InGaZnO₄ (amorphous, low density, 5.24 g/cm³), O atom (bonded to 2 In and 2 Zn; 3.63 Å from the defect) at interstitial H (charge -1; as a hydroxyl; nearest metals Ga at 2.5 Å, In at 2.6 Å, In at 2.8 Å, In at 2.8 Å and In at 3.1 Å) by DFT (r2SCAN) (remark: not checked against measurements; a learned potential made the glass; metals trap two of the electrons, and in HSE06 such forms are almost never as stable as charge +1; without the cell's charged background, about 0.2 eV higher per unit of positive charge; with the core hole its sign may differ) -> initial-state ΔBE(O 1s) vs. the O mean in the defect-free film 0.09 eV, initial-state chemical shift of the O 1s XPS binding energy from the same atom's defect-free value -0.03 eV